Calculations on Ir4Zn5Ga (space group #12) with DFT (r2SCAN) yield an absorption of a small sphere in water (400 to 700 nm) of 17 μm²/μm³ and an absorption of a small sphere in water (700 to 1350 nm) of 4.7 μm²/μm³.
With DFT (r2SCAN), we obtain for Ti2AlN (space group #166) an absorption of a small sphere in water (400 to 700 nm) of 13 μm²/μm³ and an absorption of a small sphere in water (700 to 1350 nm) of 5.5 μm²/μm³.
Calculations on Ca2CuAu3Ga4 (space group P-4m2) with DFT (r2SCAN) yield an absorption of a small sphere in water (400 to 700 nm) of 26 μm²/μm³ and an absorption of a small sphere in water (700 to 1350 nm) of 4.7 μm²/μm³.
Calculations on Ca2PdZn3 (space group #166) with DFT (r2SCAN) yield an absorption of a small sphere in water (400 to 700 nm) of 33 μm²/μm³ and an absorption of a small sphere in water (700 to 1350 nm) of 3.7 μm²/μm³.
With r2SCAN+rVV10, we obtain for Y6Sb2PTe3 (space group C2/m) an absorption of a small sphere in water (400 to 700 nm) of 11 μm²/μm³ and an absorption of a small sphere in water (700 to 1350 nm) of 14 μm²/μm³.
Calculations on V2MoFe (space group #123) with DFT (r2SCAN) yield an absorption of a small sphere in water (400 to 700 nm) of 9.2 μm²/μm³ and an absorption of a small sphere in water (700 to 1350 nm) of 4.1 μm²/μm³.
With DFT (r2SCAN), we obtain for La3Rh2Zn (space group P4/mmm) an absorption of a small sphere in water (400 to 700 nm) of 16 μm²/μm³ and an absorption of a small sphere in water (700 to 1350 nm) of 5.1 μm²/μm³.
With DFT (r2SCAN), we obtain for AuAs2 (space group #58) an absorption of a small sphere in water (400 to 700 nm) of 13 μm²/μm³ and an absorption of a small sphere in water (700 to 1350 nm) of 5.3 μm²/μm³.
With DFT (r2SCAN), we obtain for Ba6AgAu5 (space group Immm) an absorption of a small sphere in water (400 to 700 nm) of 33 μm²/μm³ and an absorption of a small sphere in water (700 to 1350 nm) of 16 μm²/μm³.
With r2SCAN+rVV10, we obtain for indium monotelluride (InTe) (space group #194) an absorption of a small sphere in water (400 to 700 nm) of 9.5 μm²/μm³ and an absorption of a small sphere in water (700 to 1350 nm) of 9.5 μm²/μm³.
With DFT (r2SCAN), we obtain for SrAg2ZnIn (space group #44) an absorption of a small sphere in water (400 to 700 nm) of 28 μm²/μm³ and an absorption of a small sphere in water (700 to 1350 nm) of 3.9 μm²/μm³.
Calculations on CaY2Ga9 (space group #123) with DFT (r2SCAN) yield an absorption of a small sphere in water (400 to 700 nm) of 9.3 μm²/μm³ and an absorption of a small sphere in water (700 to 1350 nm) of 2.8 μm²/μm³.
Calculations on Ni2Ir (space group P-3m1) with DFT (r2SCAN) yield an absorption of a small sphere in water (400 to 700 nm) of 11 μm²/μm³ and an absorption of a small sphere in water (700 to 1350 nm) of 2.9 μm²/μm³.
Calculations on La2Pd2Al3 (space group #12) with DFT (r2SCAN) yield an absorption of a small sphere in water (400 to 700 nm) of 21 μm²/μm³ and an absorption of a small sphere in water (700 to 1350 nm) of 5.6 μm²/μm³.
Calculations on Sr2Au6ZnGe (space group #12) with DFT (r2SCAN) yield an absorption of a small sphere in water (400 to 700 nm) of 24 μm²/μm³ and an absorption of a small sphere in water (700 to 1350 nm) of 4.0 μm²/μm³.
Calculations on BaRuSn4 (space group #140) with DFT (r2SCAN) yield an absorption of a small sphere in water (400 to 700 nm) of 10 μm²/μm³ and an absorption of a small sphere in water (700 to 1350 nm) of 6.6 μm²/μm³.
Calculations on Pd2PtTe4 (space group #12) with DFT (r2SCAN) yield an absorption of a small sphere in water (400 to 700 nm) of 24 μm²/μm³ and an absorption of a small sphere in water (700 to 1350 nm) of 3.7 μm²/μm³.
Calculations on CoPd8 (space group #139) with DFT (r2SCAN) yield an absorption of a small sphere in water (400 to 700 nm) of 14 μm²/μm³ and an absorption of a small sphere in water (700 to 1350 nm) of 3.1 μm²/μm³.
With DFT (r2SCAN), we obtain for La2MgP2 (space group #127) an absorption of a small sphere in water (400 to 700 nm) of 13 μm²/μm³ and an absorption of a small sphere in water (700 to 1350 nm) of 2.7 μm²/μm³.
Calculations on CaRu2PN (space group #63) with DFT (r2SCAN) yield an absorption of a small sphere in water (400 to 700 nm) of 14 μm²/μm³ and an absorption of a small sphere in water (700 to 1350 nm) of 5.4 μm²/μm³.
With DFT (r2SCAN), we obtain for RhTi2Se4 (space group #12) an absorption of a small sphere in water (400 to 700 nm) of 18 μm²/μm³ and an absorption of a small sphere in water (700 to 1350 nm) of 7.5 μm²/μm³.
With DFT (r2SCAN), we obtain for Au7GaSn2Sb2 (space group #139) an absorption of a small sphere in water (400 to 700 nm) of 18 μm²/μm³ and an absorption of a small sphere in water (700 to 1350 nm) of 2.5 μm²/μm³.
With DFT (r2SCAN), we obtain for CaPt2B2C (space group #139) an absorption of a small sphere in water (400 to 700 nm) of 15 μm²/μm³ and an absorption of a small sphere in water (700 to 1350 nm) of 6.1 μm²/μm³.
Calculations on YScZn4 (space group #216) with DFT (r2SCAN) yield an absorption of a small sphere in water (400 to 700 nm) of 23 μm²/μm³ and an absorption of a small sphere in water (700 to 1350 nm) of 4.6 μm²/μm³.